Calculated properties

We ran HSE06 ΔSCF on r2SCAN+rVV10 geometries on an O atom (in CH5O3Si; bonded to O and Si) of the adsorbed product of the step O-SiH2Me* + O3 → O-SiHMe(OOOH)* (earlier: SiH3Me binds at O-H and loses H as H2) on hydroxylated α-cristobalite SiO<sub>2</sub>(101) (single silanols, 4.9 OH/nm²) (adsorption density 0.61 nm⁻²) (remark: not checked against measurements; the product may have lower forms) and found that its chemical shift ΔE<sub>b</sub> of the oxygen 1s binding energy relative to oxygen bonded to oxygen in O<sub>3</sub> vapour is -3.04 eV.
We ran r2SCAN ΔSCF on an O atom (bonded to 3 Al at 1.76 to 2.01 Å; 3.5 Å from the defect's centre; 3.5 Å into the amorphous Al2O3 from the electrode's outer plane) at La on Al's site (2.4 Å into the amorphous Al2O3 from the electrode's outer plane) in a stack of Mo(110)/a-Al<sub>2</sub>O<sub>3</sub>/Mo(110) (+6.2 O/nm²) (remark: atoms' shifts narrowly missed their lab check; one small model of the interface; the stack has a lower, rebuilt form; the shift's zero is unsure by a few tenths of an eV) and found that its E<sub>B</sub>(O 1s) − ⟨E<sub>B</sub>⟩(O 1s in defect-free amorphous Al<sub>2</sub>O<sub>3</sub>, 3–5.5 Å from the metal) is -0.06 eV.
We ran LAK ΔSCF on r2SCAN geometries on an O atom (neighbours Ga at 1.89 Å (which has 4 O), Ga at 1.90 Å (4 O), Ga at 2.02 Å (5 O), Ga at 2.05 Å (5 O); 3.69 Å from the defect) at an O vacancy (charge +2; the missing O was bonded to 3 Ga; nearest metals Ga at 1.8 Å, Ga at 1.9 Å, Ga at 2.6 Å, Ga at 3.2 Å and Ga at 3.3 Å) in amorphous Ga-Zn-O with Ga:Zn = 5:1 (remark: not checked against measurements; a learned potential made the glass; includes a lasting rearrangement of the glass; without the cell's charged background, about 0.2 eV higher per unit of positive charge) and found that its ΔBE(O 1s) relative to the O mean in the defect-free film is 0.97 eV.
We ran r2SCAN ΔSCF on an O atom (neighbours Ga at 1.84 Å (which has 4 O), Zn at 1.99 Å (3 O), Ga at 2.17 Å (5 O), Zn at 2.24 Å (3 O); 2.89 Å from the defect) at an O vacancy holding one H (charge -1; as H on metal; the missing O was bonded to 1 Ga and 2 Zn; nearest metals Ga at 1.7 Å, Zn at 2.0 Å, Zn at 2.3 Å, Zn at 2.8 Å and Ga at 3.6 Å) in amorphous Ga-Zn-O with Ga:Zn = 1:1 (remark: not checked against measurements; a learned potential made the glass; it may ionize in a larger cell; metals trap two of the electrons; without the cell's charged background, about 0.2 eV higher per unit of positive charge) and found that its ΔBE(O 1s) relative to the O mean in the defect-free film is -0.18 eV.
When an O atom (bonded to 1 Zn at 1.97 Å and 3 Hf at 2.00 to 2.58 Å; 3.6 Å from the defect's centre; 1.6 Å into the amorphous HfO2 from the interface) at an O vacancy (charge +2; 1.1 Å into the amorphous HfO2 from the interface) in a stack of amorphous HfO<sub>2</sub>/amorphous InGa<sub>3</sub>Zn<sub>2</sub>O<sub>8</sub> heterostructure is calculated with PBEsol ΔSCF on HSE06 geometries (remark: atoms' shifts narrowly missed their lab check; one small model of the interface; includes a wider rearrangement of the stack), the ΔBE(O 1s) vs. the interior mean of defect-free amorphous HfO<sub>2</sub> is 0.55 eV, the initial-state part of ΔE<sub>B</sub>(O 1s) w.r.t. the mean E<sub>B</sub> of interior sites in amorphous HfO<sub>2</sub> with the defect absent is 0.60 eV and the O 1s binding energy shift arising from final-state effects, relative to the average line inside the amorphous HfO<sub>2</sub> in the absence of the defect is -0.05 eV.
We ran r2SCAN ΔSCF on HSE06 geometries on an O atom (bonded to 2 Si at 1.59 to 1.70 Å with an angle of 161°; 2.4 Å from the defect's centre; 0.4 Å into the Si0.75Ge0.25 from the interface) at a Ge vacancy (charge 0; 2.1 Å into the Si0.75Ge0.25 from the interface) in a stack of SiO<sub>2</sub>/Si<sub>0.75</sub>Ge<sub>0.25</sub>(001) system with the in-plane lattice parameter fixed to that of Si (remark: atoms' shifts narrowly missed their lab check; one small model of the interface; the alloy is an ordered stand-in; includes this model's interface dipole) and found that its ΔBE(O 1s) vs. the interior mean of defect-free amorphous SiO<sub>2</sub> is -1.78 eV.
When an O atom (neighbours In at 2.10 Å (which has 5 O), In at 2.12 Å (4 O), Zn at 2.18 Å (4 O), In at 2.27 Å (5 O); 2.89 Å from the defect) at an O vacancy (charge 0; the missing O was bonded to 3 In and 1 Zn; nearest metals In at 1.2 Å, In at 2.2 Å, In at 2.4 Å, Zn at 2.6 Å and In at 3.6 Å) in amorphous In-Zn-O with In:Zn = 2:1 is calculated with LAK ΔSCF on r2SCAN geometries (remark: not checked against measurements; a learned potential made the glass; it may ionize in a larger cell), the ΔBE(O 1s) relative to the O mean in the defect-free film is 0.32 eV.
We ran r2SCAN ΔSCF on HSE06 geometries on an O atom (bonded to 1 H at 1.00 Å, 1 Si at 1.70 Å and 1 Hf at 2.26 Å; bonded to the added H; at the SiO2/HfO2 interface nearest the channel's lower face) at interstitial H (charge +1; 0.2 Å into the amorphous SiO2 from the SiO2/HfO2 interface nearest the channel's lower face) in a stack of HfO<sub>2</sub>/SiO<sub>2</sub> on a (110)-oriented silicon substrate (remark: atoms' shifts narrowly missed their lab check; one small model of the interface) and found that its O 1s XPS peak shift on the binding-energy scale, measured from the mean position inside the defect-free amorphous SiO<sub>2</sub> covering the top of the channel is 1.29 eV.
When an O atom (of a hydroxyl; neighbours Ga at 1.90 Å (which has 4 O), In at 2.27 Å (6 O), In at 2.35 Å (6 O); H at 0.972 Å; 0.97 Å from the defect) at interstitial H (charge +1; as a hydroxyl; nearest metals Ga at 2.3 Å, In at 2.6 Å, Ga at 2.7 Å, In at 2.9 Å and In at 2.9 Å) in amorphous In-Ga oxide (In:Ga = 1:5) is calculated with r2SCAN ΔSCF (remark: a learned potential made the glass; without the cell's charged background, about 0.2 eV higher per unit of positive charge), the ΔBE(O 1s) relative to the O mean in the defect-free film is 1.88 eV.
When an O atom (bonded to 1 Si at 1.66 Å, 1 Al at 1.88 Å and 1 Ru at 2.20 Å; bonded to the added Al; 1.6 Å into the amorphous SiO2 from the electrode's outer plane) at Al on Ru's site (in the electrode's outer plane) in a stack of Ru(0001)/a-SiO<sub>2</sub>/Ru(0001) (+1.1 O/nm²) is calculated with LAK ΔSCF on r2SCAN geometries (remark: atoms' shifts narrowly missed their lab check; one small model of the interface), the O 1s chemical shift relative to the same atom in the absence of the defect is 0.41 eV.
We ran r2SCAN ΔSCF on an O atom (neighbours Zn at 1.99 Å (which has 4 O), Zn at 2.01 Å (3 O), In at 2.10 Å (4 O), Zn at 2.32 Å (4 O); 2.94 Å from the defect) at interstitial H (charge -1; as H on metal; nearest metals Zn at 1.6 Å, In at 2.0 Å, In at 2.7 Å, Zn at 2.7 Å and Zn at 2.8 Å) in amorphous In-Zn-O with In:Zn = 1:1 (remark: not checked against measurements; a learned potential made the glass; usually not the lowest form at this charge; includes a lasting rearrangement of the glass; without the cell's charged background, about 0.2 eV higher per unit of positive charge) and found that its ΔBE(O 1s) relative to the O mean in the defect-free film is 0.17 eV.
When an O atom (neighbours In at 2.09 Å (which has 4 O), In at 2.22 Å (6 O), In at 2.24 Å (6 O), In at 2.45 Å (6 O)) in glassy In<sub>2</sub>O<sub>3</sub> (pristine structure from quench run 7) is calculated with LAK ΔSCF on r2SCAN geometries (remark: not checked against measurements; a learned potential made the glass), the ΔBE(O 1s) relative to the O mean in the defect-free film is 0.12 eV.